Calculations on the non-polar Pbcn phase of HfO2 with 6.25% of the cations replaced by Ti (lattice-matched to the polar phase's (001) plane under 0% biaxial strain, own minimum-energy orientation, cation disorder from a single Hf30Ti2O64 SQS) with r²SCAN+rVV10 yield a mean Bader charge of Ti of 2.38 e, a mean Bader charge of Hf of 2.74 e and a mean Bader charge of O of -1.36 e.
Calculations on surface Al–CH3CH(CH2)CH3 bond scission, Al(CH3CH(CH2)CH3)3I* → Al(CH3CH(CH2)CH3)2I* + CH3CH(CH2)CH3*, on the Al-terminated (110) surface of D023 ZrAl3 with rev-vdW-DF2 (remark: this method missed its lab check; an adsorbate has partly split; an earlier saddle may be higher; the saddle is mainly another motion than the bond's breaking) yield an activation barrier from the adsorbed reactant of 0.80 eV.
Calculations on interstitial B near the interface of SiO2 on Si3N4 (1.1 Å into the amorphous Si3N4 from interface 2, bonded to 1 N + 2 O at charge +3, bonded to 1 N + 1 O + 1 Si at charge -1, Fermi level at the VBM of amorphous Si3N4, against α-rhombohedral B) with HISS (remark: one site in one model; includes a wider rearrangement of the stack; its rebonding leaves an atom further out short of a bond; not checked against measurements) yield a formation energy (charge +3) of -3.33 eV.
With harmonic transition-state theory on rev-vdW-DF2, we obtain for the reaction AlH(CH3)2* → Al(CH3)2* + H* on Al/Rh-terminated RhAl(110) precovered with 7.9 CH3 per nm² (1.01 nm² cell) (remark: this method missed its lab check on clean surfaces' barriers; the surface itself rearranges; the layer rearranges into a higher form than its reference, and a lower one may exist) a log10 of the forward rate constant in s⁻¹ (200 °C) of 7.5, a log10 of the forward rate constant in s⁻¹ (300 °C) of 8.0, a log10 of the forward rate constant in s⁻¹ (400 °C) of 8.4 and a log10 of the backward rate constant in s⁻¹ (300 °C, per site at unit coverages) of 7.4.
With rev-vdW-DF2, we obtain for the dissociation of adsorbed C2 into 2 C adatoms on Ir(100) a C-C distance in the transition state (breaking bond) of 2.08 Å, a magnitude of the transition state's imaginary frequency (rigid slab) of 463 cm-1, a net Bader charge on the adsorbate in the transition state of -0.66 e and a zero-point correction to the forward barrier of -0.05 eV.
Calculations on an N atom (bonded to 2 C and Ti, and to Si of the surface; one of 3 alike) of intact adsorbed Ti(NMe2)4 on bare β-Si3N4(0001) (coverage 0.67 per nm²) with PBEsol ΔSCF on r²SCAN+rVV10 geometries (remark: not checked against measurements; the surface is metastable, as it has a lower form; at best metastable, as a reacted form is lower) yield a core-level N 1s binding-energy shift (relative to N bonded to 2 C and Ti in gaseous Ti(NMe2)4) of 2.40 eV.
With DD-r²SCAN, we obtain for the hydrogen–vacancy complex (H_{i}–V_{Cd}) in CdTe (lowest-energy structure taken separately for each charge) (remark: not checked against measurements) a relaxation volume (charge +1, Fermi level at the valence band top) of 9.7 Å³, a relaxation volume (charge +1, Fermi level at the conduction band bottom) of 23.0 Å³, a slope of the formation energy with tensile biaxial strain in the (001) plane (charge +1, Fermi level at the valence band top, minimum over orientations) of -47 meV/%, a slope of the formation energy with tensile biaxial strain in the (001) plane (charge +1, Fermi level at the valence band top, maximum over orientations) of 43 meV/%, a slope of the formation energy with tensile strain under uniaxial stress along [110] (charge +1, Fermi level at the valence band top, minimum over orientations) of -28 meV/% and a slope of the formation energy with tensile strain under uniaxial stress along [110] (charge +1, Fermi level at the valence band top, maximum over orientations) of 35 meV/%.
Calculations on an yttrium-for-silicon substitution in 4H-SiC (at the k site of Si, total magnetic moment 1 μ_B for q = 0 and 0 μ_B for q = -1) with HSE06 yield a mass-weighted displacement ΔQ between the charge states (0/-1) of 1.62 amu^½ Å and a largest displacement of an atom between the charge states (0/-1) of 0.15 Å.
Calculations on the bimolecular gas-phase abstraction step Cl + RhH(CO)4 → Rh(CO)4 + HCl with ωB97M-V//ωB97X-D3(BJ) yield a Eckart tunneling factor at the highest transition state (100 °C) of 1, a Eckart tunneling factor at the highest transition state (200 °C) of 1, a Eckart tunneling factor at the highest transition state (300 °C) of 1 and a Eckart tunneling factor at the highest transition state (400 °C) of 1.
Calculations on the recoil ejection of N from the surface of initially bare TiN(100) surface with N replaced by 3 Cl (2.8 per nm²) (N knocked outward at 0° to the surface normal, starting 2.65 Å below the highest atom, 4 N-Ti bonds to the substrate, 0.71 nm² supercell at 0 K) with r²SCAN+rVV10 on r²SCAN geometries (remark: not checked against measurements) yield a frozen-atom removal energy (to take neutral N far away with every atom frozen) of 8.36 eV.
With r²SCAN+rVV10//rev-vdW-DF2, we obtain for Si2H6* dissociation to 2 SiH3* on Mo(110) pre-covered with 7.1 F atoms/nm² (1.12 nm² surface supercell) (remark: not checked against measurements; the layer rearranges into a higher form than its reference, and a lower one may exist; an adsorbate has partly split; an adsorbed state may be short-lived; it may split as it lands) a reaction energy (each species adsorbed separately) of 0.01 eV.
With r²SCAN+rVV10//rev-vdW-DF2, we obtain for dissociation of adsorbed CH3CCHCCH2 into CH3CCHCCH* and H* on Al-terminated Ni2Al3(10-11) (remark: not checked against measurements) a reaction energy (each species adsorbed separately) of -0.09 eV.
Calculations on the aqueous equilibrium [TiO(OH)4]²⁻ + C6H5NO2 ⇌ [TiO(C6H4NO2)(OH)3]²⁻ + H2O (ligand, in any protonation state: picolinate) with ωB97M-V/SMD//B3LYP-D4 with 12 explicit outer waters plus a DLPNO-CCSD(T) correction found without them (remark: not checked against measurements, and ωB97M-V/SMD's mean absolute error on binding constants is 2.5 log units) yield a log10 of the equilibrium constant at 25 °C of 7.3.
With ωB97M-V/SMD//B3LYP-D4, we obtain for wet-chemical scission of the organosilicate low-k model compound Si(OH)2F–CH3 at its Si–C bond by F⁻ plus NH4⁺ in aqueous medium (associative mechanism, 3 additional explicit waters, preformed etchant complex at 1 mol/L) (remark: this method missed its lab check) a Gibbs energy barrier at 25 °C (largest rise from the reactants or any minimum reached first) of 169.0 kJ/mol and a log10 of the Eyring rate per bond in s⁻¹ (25 °C, 1 mol/L of preassociated etchant) of -16.8.
Calculations on a W atom (in C4O4W; bonded to 4 C, and to 3 Co of the surface) of the adsorbed product of the step W(CO)5* → W(CO)4* + CO* (earlier: W(CO)6 dissociates at its bond to CO) on Co(0001) (clean surface) (surface coverage 1.19 nm⁻²) with r²SCAN ΔSCF on r²SCAN+rVV10 geometries (remark: its lab check passed, but had no case like this; its calibration, in a metal, may not carry over; the product may have lower forms; less sure for a transition metal in a compound) yield a core-level W 4f7/2 binding energy (from the Fermi level, calibrated to one measured line) of 30.80 eV.
Calculations on one impact of a neutral 25 eV He atom on bare (100) face of W (0 K slab, normal-incidence trajectory whose line lies 0.93 Å from one W at the top and 1.44 Å from another W 1.5 Å under the top, taken at the projectile's force maximum) with RPBE on r²SCAN geometries (remark: not checked against measurements; one trajectory, not a mean) yield a potential energy (relative to the slab at rest and the projectile far away) of 22.40 eV.
Calculations on an In atom (bonded to 5 O at 2.06 to 2.14 Å) in amorphous In-Zn-O with In:Zn = 2:1 (quenched, defect-free, sample ID 7) with LAK on r²SCAN geometries (remark: such values missed their lab check, which had only other elements; a learned potential made the glass) yield a quadrupole coupling C_Q of ¹¹⁵In of 147 MHz.
With ωB97M-V/SMD//B3LYP-D4, we obtain for the third transition state in the aqueous cleavage of the Si-O bond of Si(OH)3-OB(OH)2 (a cluster model of borosilicate glass) by HF with H3PO4 (3 further explicit waters, etchant at 1 mol/L, its parts already together, associative path; at this point: H transfer) a Si-O Wiberg bond order (bond to the leaving group) of 0.41, an intrinsic atomic orbital charge on the central Si of 1.94 e and an intrinsic atomic orbital charge on the leaving O of -0.78 e.
With PBEsol, we obtain for the band of the rock of CH3 bonded to Si (the highest in wavenumber of 3 such; 3 modes per cell) at the reacting site after the step S-H* + SiMe3(NMe2) → S-SiMe3* + HNMe2 on SH/H-terminated Ge(100)-(2×1) (one of each per dimer, all SH on the same side of the dimer row) (1.3 nm² supercell) (remark: the product may have lower forms) a harmonic wavenumber (intensity-weighted mean) of 823 cm-1.
Calculations on an In atom (bonded to 5 O; 3.03 Å from the defect) at interstitial H (charge +1; as a hydroxyl; nearest metals In at 2.6 Å, In at 2.7 Å, In at 2.7 Å, In at 3.0 Å and In at 3.1 Å) in amorphous In-Ga-Zn-O (In:Ga:Zn = 4:1:1) with r²SCAN (remark: such values missed their lab check, which had only other elements; a learned potential made the glass) yield a quadrupole coupling C_Q of ¹¹⁵In of 228 MHz and a field-gradient asymmetry η of 0.18.
Calculations on the band of the torsion of OH bonded to Si (one mode per cell) at the reacting site after the step O-H* + Hf(MeCp)2Me(OMe) → O-Hf(MeCp)Me(OMe)* + MeCpH on α-cristobalite SiO2(101) with 4.9 single silanols per nm² (1.6 nm² cell) with r²SCAN+rVV10 (remark: not checked against measurements; the product may have lower forms) yield an infrared intensity (per cell, field normal to the surface) of 1.8 km/mol.
With PBE0-D3(BJ)/SMD//B3LYP-D4 with no outer waters, we obtain for complex formation in water (C2H5NO2 + [Hf(OH)6]²⁻ → [Hf(C2H3NO2)(OH)4]²⁻ + 2 H2O) (ligand, in any protonation state: acetohydroxamate) (remark: not checked against measurements, and ωB97M-V/SMD's mean absolute error on binding constants is 9.3 log units) a log10 of the equilibrium constant at 25 °C of 6.3.
Calculations on the oxygen–silicon complex (O_{i}–Si_{La}) in hexagonal La2O3 (charge -1, at a 4-fold site of O, C1 but nearly Cs symmetry, local vibrational mode: the highest of 5, mainly a stretch of Si-O) with r²SCAN (remark: the structure may be metastable in r2SCAN) yield a share of the mode's kinetic energy (on the defect's O) of 0.61, a share of the mode's kinetic energy (on the defect's Si) of 0.36 and an angle of the motion from the c axis (for the defect's O) of 1 degrees.
Calculations on an O atom (bonded to 2 In and 1 Ga at 1.85 to 2.10 Å) in amorphous In-Ga-Zn oxide (In:Ga:Zn = 5:1:6) (defect-free, quenched sample 7) with r²SCAN with semicore states (remark: such values missed their lab check; a learned potential made the glass) yield a quadrupole coupling C_Q of ¹⁷O of 5.79 MHz.
Calculations on a Zn atom (bonded to 4 O; 3.70 Å from the defect) at an O vacancy holding two H (charge +2; as one H on metal and a hydroxyl; the missing O was bonded to 1 Ga and 3 Zn; nearest metals Ga at 1.7 Å, Zn at 2.3 Å, Zn at 2.8 Å, Zn at 3.0 Å and Zn at 3.4 Å) in amorphous Ga-Zn-O with Ga:Zn = 1:2 with r²SCAN (remark: such values missed their lab check; a learned potential made the glass) yield a quadrupole coupling C_Q of ⁶⁷Zn of -11.5 MHz and a field-gradient asymmetry η of 0.54.
Calculations on the oxygen–gallium complex (O_{i}–Ga_{In}) in c-In2O3 (charge +1, spin 1/2, on the In site with 6 O at a mean 2.19 Å, about C1 symmetry, nucleus: In with 6 O at 2.13 to 2.24 Å, 4.7 Å from the atom with the most spin) with r²SCAN on HSE06 geometries yield a quadrupole coupling eQVzz/h of ¹¹⁵In of -84.7 MHz and a net spin on the atom (in its Voronoi cell) of 0.001 electrons.
With r²SCAN on HSE06 geometries, we obtain for Sc on Zr's site next to a vacancy of O in monoclinic ZrO2 in P21/c (charge +2, spin 1/2, on the O site with 3 Zr at a mean 2.09 Å, about C1 symmetry, nucleus: O with 2 Zr at 2.05 to 2.18 Å and 1 Sc at 2.11 Å, 2.51 Å from the atom with the most spin) a quadrupole coupling eQVzz/h of ¹⁷O of 1.98 MHz and a net spin on the atom (in its Voronoi cell) of 0.148 electrons.
Calculations on a Zn atom (bonded to 4 O at 1.92 to 2.01 Å) in amorphous In-Ga-Zn-O (In:Ga:Zn = 1:3:2) (quenched, defect-free, sample ID 8) with r²SCAN with semicore states (remark: such values missed their lab check; a learned potential made the glass) yield a quadrupole coupling C_Q of ⁶⁷Zn of 8.4 MHz.
With r²SCAN, we obtain for an O atom (bonded to 1 In and 2 Ga; to 2 In and 1 Ga without the defect; 1.51 Å from the defect) at an O vacancy holding one H (charge -1; as H on metal; the missing O was bonded to 3 Ga; nearest metals Ga at 2.0 Å, Ga at 2.0 Å, Ga at 2.6 Å, In at 3.2 Å and Ga at 3.3 Å) in amorphous In-Ga-O with In:Ga = 1:2 (remark: such values missed their lab check; a learned potential made the glass; metals trap two of the electrons, and in HSE06 such forms are almost never as stable as charge +1) a quadrupole coupling C_Q of ¹⁷O of 4.87 MHz and a field-gradient asymmetry η of 0.41.
Calculations on atomic H on the Si-terminated MnP-type RhSi(011) surface (axes b < a < c, the most weakly bound atom of an adsorbed layer of 10.1 H atoms/nm² (8 per cell), with the others left on the surface, most stable site) with rev-vdW-DF2 yield a height of H above the clean surface's top atoms of 0.73 Å, a distance from H to the nearest Rh of 1.59 Å, a distance from H to the nearest other H of the layer of 2.61 Å and a Bader charge of H of -0.07 e.
With DD-r²SCAN + one-dimensional multiphonon theory with HSE06 coupling, we obtain for the silicon–antimony complex (Si_{i}–Sb_{Si}) in Si (M_tot = 1 μ_B at q = 0, M_tot = 0 μ_B at q = -1) (remark: it has rearranged away from the named sites; other routes probably dominate; such values missed their lab check badly, and real capture can be far faster) a direct multiphonon capture cross-section at 300 K (electron capture at charge 0) of 9.6e-22 cm².
With LAK on r²SCAN geometries, we obtain for heavily doped GaSb (F-43m) with 1.56% substitution of Ga by Sn ([Sn] = 2.7×10²⁰ cm⁻³) (periodically arranged neutral impurities, cell dimensions from r2SCAN+rVV10 for the undoped crystal, no spin-orbit interaction) (remark: not checked against measurements) a band velocity relative to the undoped band's (corrected for the array's band folding, at the Fermi surface) of 0.97, a spectral weight kept by the unfolded band (at the Fermi surface) of 89 %, a share of the band on Sn (at the Fermi surface) of 5.1 % and a share of the band on the replaced atom before doping (at the Fermi surface) of 0.8 %.